TlCuMnSe2 (I-4m2), In substituting for Mn, 1 in 5 / LDA (remark: not the ground state; doubtful: it includes the strain energy of another functional's geometry) / ΔE$_{sub}$ 0.0 eV
AgCu$_2$GaS$_4$ (I$\bar{4}$2m), Si replacing Ga, 1 in every 4 substituted / PBEsol / ΔE$_{sub}$ -0.4 eV
Au5In9Sn (Cm), Pd substituting for Au (site 1 of 5), 1 in 15 / r2SCAN / ΔE$_{sub}$ -0.5 eV
MgLu$_2$TiO$_6$ (P2$_1$/c), Fe replacing Ti, 1 in every 4 substituted / r2SCAN (remark: doubtful) / ΔE$_{sub}$ 6.1 eV
BaAs$_2$O$_6$ (C2/c), P replacing As (6-fold site), 1 in every 8 substituted / r²SCAN+D3(BJ) / ΔE$_{sub}$ -2.3 eV
palladium monoselenide (P4$_2$/m), Hf replacing Pd (site 1 of 3), 1 in every 16 substituted / r²SCAN+SOC (remark: doubtful: it includes the strain energy of another functional's geometry) / ΔE$_{sub}$ -2.5 eV
Co2HfSi2 (I4/mmm), Li substituting for Hf, 1 in 5 / HSE06 (remark: doubtful: it includes the strain energy of another functional's geometry) / ΔE$_{sub}$ 2.3 eV
Ni$_2$In$_3$ (P$\bar{3}$m1), Ti replacing Ni, 1 in every 12 substituted / PBEsol (remark: doubtful) / ΔE$_{sub}$ 1.0 eV
Nb$_3$Au$_2$ (I4/mmm), Co replacing Au, 1 in every 10 substituted / HSE06 / ΔE$_{sub}$ 1.5 eV
V2MoCr (Fm-3m), Mn substituting for Mo, 1 in 8 / PET-OMat-S (machine-learned potential) / ΔE$_{sub}$ -0.3 eV
Y$_3$BiO$_6$ (R$\bar{3}$), La replacing Y, 1 in every 12 substituted / rVV10 (remark: doubtful: it includes the strain energy of another functional's geometry) / ΔE$_{sub}$ 0.4 eV
lead tetroxide (Pbam), Pt replacing Pb (site 2 of 2), 1 in every 12 substituted / WC (remark: doubtful: it includes the strain energy of another functional's geometry) / ΔE$_{sub}$ 2.4 eV
Ba$_3$Sc$_2$ZrO$_9$ (P$\bar{3}$m1), Lu replacing Sc, 1 in every 4 substituted / HSE06 (remark: doubtful: it includes the strain energy of another functional's geometry) / ΔE$_{sub}$ 0.6 eV
LaAg$_2$Al$_3$ (P6/mmm), Y replacing La, 1 in every 9 substituted / r2SCAN / ΔE$_{sub}$ 0.4 eV
LiNbO3-type ZnTiO3 (R3c), Re substituting for Zn, 1 in 8 / PBEsol / ΔE$_{sub}$ 2.7 eV
L12 TiIr$_3$ (Pm$\bar{3}$m), Zr replacing Ti, 1 in every 8 substituted / SevenNet-0 (machine-learned potential) / ΔE$_{sub}$ 0.2 eV
HfRh4Zn2Si (P4/mmm), Ga substituting for Si, 1 in 4 / PET-OMat-S (machine-learned potential) / ΔE$_{sub}$ 0.1 eV
Cu2CdSiS4 (Pmn21), Te substituting for S (site 2 of 3), 1 in 16 / r²SCAN+D3(BJ) / ΔE$_{sub}$ 1.5 eV
SnGe$_2$Si$_9$ (Cm), Bi replacing Sn, 1 in every 4 substituted / r2SCAN (remark: doubtful) / ΔE$_{sub}$ 1.2 eV
Ti2RuNiGe2 (Pmn21), In substituting for Ge (next to 1 Ni, 3 Ru and 5 Ti), 1 in 8 / LDA (remark: doubtful: it includes the strain energy of another functional's geometry) / ΔE$_{sub}$ 2.2 eV
beryllium selenide (P4/nmm), I replacing Se, 1 in every 16 substituted / r²SCAN-L (remark: doubtful: it includes the strain energy of another functional's geometry) / ΔE$_{sub}$ 3.2 eV
skippenite (Bi$_2$Se$_2$Te) (R$\bar{3}$m), Ru replacing Bi, 1 in every 14 substituted / MACE-MPA-0 (machine-learned potential) (remark: doubtful: it includes the strain energy of another functional's geometry) / ΔE$_{sub}$ 1.2 eV
gamma-manganese tetraphosphide, As replacing P (site 8 of 8), 1 in every 32 substituted / HSE06 (remark: doubtful: it includes the strain energy of another functional's geometry) / ΔE$_{sub}$ 0.7 eV
ZrPdAs (P6$_3$/mmc), Zn replacing Pd, 1 in every 12 substituted / MACE-MPA-0 (machine-learned potential) / ΔE$_{sub}$ 1.0 eV
Nb$_3$S$_4$ (P6$_3$/m), Br replacing S (6-fold site), 1 in every 16 substituted / MS-B86bl (remark: doubtful: it includes the strain energy of another functional's geometry) / ΔE$_{sub}$ 2.0 eV
Ru$_4$Rh$_5$ (I4/mmm), Pd replacing Rh (next to 8 Rh and 4 Ru), 1 in every 15 substituted / HSE06 / ΔE$_{sub}$ 0.2 eV
LaInPo$_2$ (Amm2), Pb replacing In, 1 in every 6 substituted / PBEsol / ΔE$_{sub}$ 0.5 eV
Ti3AlC (Cmcm), N substituting for C, 1 in 6 / PET-OMat-S (machine-learned potential) / ΔE$_{sub}$ -2.0 eV
KPO2F2 (Pnma), As substituting for P, 1 in 4 / OFR2 (remark: doubtful: it includes the strain energy of another functional's geometry) / ΔE$_{sub}$ 3.8 eV
ferroelectric orthorhombic hafnium dioxide, H replacing O (4-fold site), 1 in every 16 substituted / PBEsol / ΔE$_{sub}$ 6.0 eV
braggite (PdPt$_3$S$_4$), Se replacing S, 1 in every 16 substituted / HSE06 (remark: doubtful: it includes the strain energy of another functional's geometry) / ΔE$_{sub}$ 0.3 eV
SrCa$_2$Mg$_9$ (R$\bar{3}$m), Sc replacing Ca, 1 in every 8 substituted / r2SCAN (remark: doubtful: it includes the strain energy of another functional's geometry) / ΔE$_{sub}$ 0.6 eV